Computed values

Calculations on Pt<sub>W</sub><sup>0</sup> in WPt<sub>6</sub>In in P4/mmm (32-atom cell) with SG4 yield a density of states within about 0.4 eV of the Fermi energy of 0.623 states/eV per atom.

With DFT-r2SCAN, we obtain for Ag<sub>Cu</sub> in MgMnCu<sub>2</sub>S<sub>4</sub> in I-42m (1 in 8) a density of states within about 0.4 eV of the Fermi energy of 0.428 states/eV per atom, an electron spin polarization in an energy window around E<sub>F</sub> of 76.14 %, a net spin magnetisation per cell of 12 μB and a maximum local spin moment of 3.738 μB.

Calculations on Cl<sub>S</sub> (site 1 of 3) in WMo<sub>3</sub>S<sub>3</sub>Se<sub>5</sub> in Pm (1 in 6) with r²SCAN+rVV10 yield a calculated largest spacing between adjacent energy levels near the Fermi level of 0.613 eV and a calculated E<sub>LUMO</sub> − E<sub>HOMO</sub> of 0.000 eV.

Calculations on RbGeSbBr<sub>6</sub>(11-20) in P312 (10.8 Å film) with sX-LDA yield an ionization potential (IP) of 6.9 eV.

Calculations on Mn<sub>2</sub>IrRh<sub>2</sub>PtGa<sub>2</sub> in P-4m2 with DFT-PBEsol yield a magnetic moment of 1.1 μ_B/atom.

Calculations on V<sub>2</sub>Pd<sub>5</sub> in C2/c with DFT-HSE06 (remark: doubtful: it includes the strain energy of another functional's geometry) yield an E<sub>f</sub> of -0.4 eV per atom.

Calculations on LaYNiCu(010) in Amm2 (5.6 Å film) with DFT-HSE06 yield a workfunction of 3.3 eV.

With DFT-r2SCAN, we obtain for Co3NiAg2Al6 in I4mm a density of states within about 0.4 eV of the Fermi energy of 0.271 states/eV per atom, an electron spin polarization in an energy window around E<sub>F</sub> of 16.60 %, a VRH shear modulus G of 76.56 GPa, a Young's modulus (Voigt–Reuss–Hill average) of 194.6 GPa, a maximum local spin moment of 1.063 μB and an energy of mixing ΔE<sub>mix</sub> (reference states: Co<sub>2</sub>AgAl<sub>3</sub> and Ni<sub>2</sub>AgAl<sub>3</sub>, both in space group P4/mmm) of -17.54 meV/atom.

Calculations on Fe<sub>Ru</sub> in Ba<sub>3</sub>CaRu<sub>2</sub>O<sub>9</sub> in P-3m1 (25% Fe) with DFT-r2SCAN yield a lattice parameter a of 5.779 Å, a length of lattice vector c of 7.133 Å, an average distance from the impurity site to the 6 nearest atoms of 1.896 Å and a change in cell volume per atom of -0.110 %.

Calculations on LuOH in R-3m with DFT-HSE06 yield a lattice parameter a of 3.683 Å, a length of lattice vector c of 18.10 Å, a ρ<sub>calc</sub> of 8.996 g/cm³, a mean nearest-neighbor separation of 2.202 Å and a mean separation ⟨d⟩ between hydrogen and its 10 closest neighbors of 2.448 Å.

Calculations on AuCu<sub>3</sub>Al<sub>2</sub>(001) in I4<sub>1</sub>/amd (11.5 Å film) with DFT-r2SCAN yield a workfunction of 4.6 eV.

Calculations on Co6Pd2FeNi in Amm2 with MACE-MPA-0 (machine-learned potential) yield a mean atomic volume of 12 Å^3/atom.

Calculations on a thin (100)-oriented layer of HfVGa (about 9 Å thick (on the ordered crystal's own axes)) with optB86b-vdW yield a workfunction of 4.1 eV.

With DFT-r2SCAN, we obtain for Te substituting for S (next to 2 Cu and 2 Pt) in Pt2CuS4 in P-1 (1 in 24) a lattice parameter a of 6.253 Å, a cell length b of 6.437 Å, a length of lattice vector c of 6.977 Å, an average distance from the impurity site to the 4 nearest atoms of 2.594 Å and a change in cell volume per atom of 1.721 %.

With DFT-r2SCAN, we obtain for wurtzite InP in P63mc a VRH shear modulus G of 34.27 GPa, a Young's modulus (Voigt–Reuss–Hill average) of 88.05 GPa, an elastic tensor component C<sub>11</sub> of 117.6 GPa, an elastic tensor component C<sub>12</sub> of 49.15 GPa, an elastic tensor component C<sub>13</sub> of 35.81 GPa and an elastic tensor component C<sub>33</sub> of 136.5 GPa. Measurements on InP (F-43m) find a Young's modulus of 86 GPa. Measurements on InP (zincblende, F-43m) find a shear modulus of 36.5 GPa (isotropic polycrystal average).

With SG4, we obtain for B<sub>i</sub><sup>0</sup> in MoCuAl<sub>10</sub> in P-1 (36-atom cell, from the pure elements) (remark: doubtful: it includes the strain energy of another functional's geometry) a formation energy E<sub>f</sub> of 1.0 eV.

Calculations on Si substituting for O in ilmenite-type ZnTiO3 in R-3 (1 in 24) with r²SCAN0 (remark: doubtful: the cells may differ in a second way, such as a distortion that only some of them made, so their differences needn't come from the stated change) yield a calculated largest spacing between adjacent energy levels near the Fermi level of 2.737 eV and a calculated E<sub>LUMO</sub> − E<sub>HOMO</sub> of 2.737 eV. Experimentally, undoped ZnTiO3 (R-3) has a band gap of 3.1 eV.

With WC, we obtain for Sb<sub>Se</sub> in a sheet of Mg<sub>2</sub>SeI<sub>2</sub> (1 in 7) a calculated largest spacing between adjacent energy levels near the Fermi level of 1.640 eV and a calculated E<sub>LUMO</sub> − E<sub>HOMO</sub> of 0.470 eV.

Calculations on RuPt(11-20) in P-6m2 (8.2 Å film) with DFT-PBEsol yield a density of states within about 0.2 eV of the Fermi energy of 1.420 states/eV per atom.

With HISS, we obtain for iron trigallide in P4<sub>2</sub>/mnm a calculated largest spacing between adjacent energy levels near the Fermi level of 1.025 eV and a calculated E<sub>LUMO</sub> − E<sub>HOMO</sub> of 1.025 eV.

Calculations on a freestanding sheet of Hf<sub>2</sub>TaTe<sub>6</sub> in C2/m (1 layer) with DFT (LDA) yield a density of states within about 0.2 eV of the Fermi energy of 0.455 states/eV per atom.

With DFT-HSE06, we obtain for a neutral Sb vacancy in CuSnSb in P3m1 (27-atom cell) a density of states within about 0.4 eV of the Fermi energy of 0.325 states/eV per atom.

Calculations on HfSi<sub>2</sub>C<sub>3</sub> in P3m1 with WC yield a calculated largest spacing between adjacent energy levels near the Fermi level of 0.905 eV and a calculated E<sub>LUMO</sub> − E<sub>HOMO</sub> of 0.905 eV.

Calculations on a neutral Sr interstitial in Sr3RhN3 in P63/m (28-atom cell) with TM yield a density of states within about 0.4 eV of the Fermi energy of 0.615 states/eV per atom.